DFT results

DFT-PBEsol run on Mg3Al4 (C2/m), Zn_Al center (next to 6 Al and 6 Mg), 8.33% Zn (remark: doubtful: the cells may differ in a second way, such as a distortion that only some of them made, so their differences needn't come from the stated change) finished: near-Fermi-level density of states (DOS, window half-width ≈ 0.4 eV) = 0.390 states/eV per atom
DFT-PBEsol run on ordered In0.4Ga0.6P0.4Sb0.6 (Imm2) finished: mean atomic volume = 27 Å³/atom
DFT-PBE run on Nb3Al8 (C2/m), (110) face, 3.5 Å film finished: avg. NN distance rNN = 2.658 Å, slab thickness between the outermost nuclei = 2.578 Å, shortest interatomic contact = 2.650 Å
TPSS run on SrSnN2 (P4/nmm), (100) face, 4.0 Å film finished: ionisation energy = 3.4 eV
rigid-ion Morse (force field) run on perovskite BaSnO3 finished: bulk modulus K = 154 GPa; vs measured: bulk modulus = 146 GPa (cubic, ceramic)
DFT-PBE run on Ge (P-3m1), neutral V_Ge center, under +1.5% of biaxial strain in the (0001) plane, 36-atom cell, from the pure elements (remark: doubtful: it includes the strain energy of another functional's geometry) finished: E_form = 1.9 eV; vs measured: Ge (Fd-3m): vacancy formation energy = 2 eV (from quenched-in acceptor attributed to vacancy, quenching)
rev-vdW-DF2 run on Hf2VS3Te3 (Cm), free-standing 2D crystal, 1 layer (remark: doubtful) finished: avg. NN distance rNN = 2.563 Å, thickness d from the bottommost to the topmost atom = 3.325 Å, a = 3.630 Å, b = 18.86 Å
PBE+D3(BJ) run on SnSi4C3Ge2 (Cm) finished: near-Fermi-level density of states (DOS, window half-width ≈ 0.4 eV) = 0.168 states/eV per atom
rev-vdW-DF2 run on Ta2W4C3N3 (Cm) finished: near-Fermi-level density of states (DOS, window half-width ≈ 0.4 eV) = 0.178 states/eV per atom, mixing enthalpy with respect to Amm2 TaW2N3 and Amm2 TaW2C3 = -164.3 meV atom⁻¹
DFT-PBE run on ordered Hg0.5Zn0.5S (P3m1) (remark: doubtful: it includes the strain energy of another functional's geometry) finished: ΔEf = -0.4 eV atom⁻¹
optB88-vdW run on ZrNbC2 (R-3m) finished: near-Fermi-level density of states (DOS, window half-width ≈ 0.2 eV) = 0.324 states/eV per atom, average Fermi velocity = 6.138 10⁵ m/s
LDA (VWN)+SOC run on CdIn2, (001) film, about 8 Å thick ({111} on the underlying cubic axes), with Al for the outermost In (remark: doubtful: the k-mesh, or the interpolation on it, may be too coarse) finished: near-Fermi-level density of states (DOS, window half-width ≈ 0.2 eV) = 0.761 states/eV per atom
DFT-PBEsol run on Zr2V3Fe (R-3m) finished: near-Fermi-level density of states (DOS, window half-width ≈ 0.4 eV) = 0.980 states/eV per atom
DFT-PBE run on NiAs-type ZrTe, Br_Te center, 1 in 18 finished: a = 3.736 Å, unit-cell edge length c = 7.933 Å, average distance from the dopant site to its 6 nearest neighbors = 2.917 Å, volume change per atom = -0.635 %
LAK run on Cd2Zn3Se4Te (Imm2), (100) surface, 6.3 Å film finished: ionisation energy = 5.7 eV
PBE+D3(BJ) run on 1T-SnSe2 (P-3m1), free-standing 2D crystal, 3 layers finished: ionisation energy = 5.9 eV
r2SCAN+D3(BJ) run on ordered W0.5Mo0.5S1.5Se0.5 (Cm), free-standing 2D crystal, 1 layer finished: cleavage energy = 0.4 J/m^2
DFT-PBE run on fluorite-type CoSi2, neutral V_Si center, 24-atom cell, Co-rich (remark: doubtful: it includes the strain energy of another functional's geometry) finished: E_form = 1.6 eV
HSE06@PBE run on SiO2 (I41/amd), (100) face, 5.3 Å film finished: theoretical energy gap = 6.0 eV; vs measured: bulk SiO2 (amorphous): band gap = 8.9 eV (approximate)
DFT-PBE run on TiWO5 (Pmn21) finished: ΔEf = -2.5 eV atom⁻¹
PET-OMat-S (machine-learned potential) run on Bi3Sb5S6Se6, free-standing 2D crystal (remark: doubtful: it includes the strain energy of another functional's geometry) finished: ΔEf = -0.3 eV atom⁻¹
DFT-PBE run on ordered Si1.5Ge0.5N2O (P1) finished: ΔEf = -1.3 eV atom⁻¹
PBE+D3(BJ) run on WSSe (P-3m1), free-standing 2D crystal, 2 layers finished: mh* (harmonic average over directions) = 1.255 m_0
HSE06@PBE run on ordered AlP0.5As0.5 (P3m1), (11-20) face, 7.9 Å film finished: theoretical smallest direct gap = 2.518 eV